Q: What does DFT-HSE06 give for near-interface Mo_Al in an a-Al₂O₃/a-InGaZnO₄ stack (0.6 Å from interface 2 in a-Al₂O₃, coordinated by 4 O) (remark: one site in one model)?
A: The net spin polarization N↑ − N↓ in charge state +3 is 0.00 μ_B, the distance from the Mo atom to its nearest bonded neighbor, O, in the +3 charge state is 1.750 Å and the IAO partial charge on Mo (charge state +3) is 1.94 e.

Q: What does HSE06+D3(BJ) give for a V_S–2F complex near the a-Al₂O₃/monolayer MoS₂ interface (at a depth of 1.5 Å in single-layer MoS₂ from interface 1) (remark: one site in one model; its depth differs with its charge)?
A: The net spin polarization N↑ − N↓ in charge state 0 is 0.00 μ_B.